## TlInTe5 (space group I-4), I-4 order with 33% unlike pairs
PW91 results
remark: doubtful: it includes the strain energy of another functional's geometry
total energy minus that of the I-4 configuration in which 100% of pairs are unlike: -0.996 meV/atom